isolated neutral Al–Ga atom pair, state: lowest found, energy reference: free atoms / scalar-relativistic Hartree-Fock (remark: not checked against measurements) / interaction energy (1.8 Å apart) 2.781 eV / interaction energy (2 Å apart) 0.736 eV / interaction energy (2.2 Å apart) -0.136 eV
diamond cubic Si, substitutional Ge impurity next to interstitial N, charge 0, spin 1/2, about Cs symmetry, nucleus: N with 3 Si at 1.73 to 1.77 Å, part of the defect, 1.73 Å from the atom with the most spin / HSE / quadrupole coupling eQVzz/h of ¹⁴N -2.50 MHz / field-gradient asymmetry η 0.71 / net spin on the atom (in its Voronoi cell) 0.021 electrons / net s spin on the atom (in its PAW sphere) 0.002 electrons / net p spin on the atom (in its PAW sphere) 0.009 electrons
monoclinic ZrO2 in P21/c, Rh on Zr's site, net spin 2 μB at charge +1 and 1 μB at charge 0 / r²SCAN / mass-weighted displacement ΔQ between the charge states (+1/0) 1.58 amu^½ Å / largest displacement of an atom between the charge states (+1/0) 0.12 Å
methylated a-SiO₂ slab modeling SiOCH, bearing 2.8 Si-CH₃ groups and 1.4 OH groups per nm², reaction O-H* + HfCl4 → O-HfCl3* + HCl at a full inhibitor layer of bis(dimethylamino)dimethylsilane (bound by SiMe2(NMe2)2 + H* → SiC4H12N* + C2H7N; 0.7 per nm²), simulation cell cross-section 1.45 nm² / r²SCAN+rVV10 (remark: not checked against measurements; one patch of a glass that a learned potential made; the slab may have a lower form) / transition-state energy (relative to the separated reactants) 0.21 eV / activation barrier (from the adsorbed state) 0.69 eV / shift of the transition-state energy by the inhibitor (inhibited less uninhibited surface, each at its best site) 0.50 eV / reaction energy (from the separated reactants to the adsorbed products) -0.04 eV / reaction energy (from the separated reactants to the separated products) 0.32 eV
rocksalt (RS) GaN supercell with substitutional doping of 8.33 Be per 100 cations and 8.33 O per 100 anions, cell and ions relaxed to zero stress, single Ga₄₄Be₄N₄₄O₄ SQS cell / r²SCAN+rVV10 / mean Bader charge of Ga 1.77 e / mean Bader charge of Be 1.73 e / mean Bader charge of N -1.81 e / mean Bader charge of O -1.38 e
aqueous reaction in which the HO₂⁻ anion oxidizes the silicon–germanium bond of the SiGe model cluster SiH(GeH₃)₂-GeH₃, extra explicit H2O: 3, etchant: 1 mol/L, reaction type: multistep oxidation / B3LYP-D4/C-PCM (remark: this method missed its lab check; ωB97M-V's barriers for Ge and SiGe are far above those from measured etch rates) / Gibbs energy rise at 25 °C (between the two points that set ωB97M-V's barrier) 59.9 kJ/mol
amorphous phase of In-Ga-Zn-O with 2:2:1 cation stoichiometry, O atom (neighbours Ga at 1.81 Å (which has 4 O), Zn at 1.91 Å (4 O), In at 2.11 Å (6 O)), pristine, quenched model 3, 1 eV broadening, energies calibrated against the measured ZnO peak / r²SCAN with half a core hole (remark: not checked against measurements; a learned potential made the glass) / peak cross-section of the O K-edge absorption (1st of 2 peaks) 0.94 Mb / peak cross-section of the O K-edge absorption (2nd of 2 peaks) 0.95 Mb
amorphous In-Zn oxide (In:Zn = 1:5), O atom (bonded to 4 Zn at 1.92 to 2.02 Å) (the higher in coupling of 2 such), defect-free, quenched sample 2 / HSE06 on r²SCAN geometries (remark: such values missed their lab check; a learned potential made the glass) / quadrupole coupling C_Q of ¹⁷O 1.71 MHz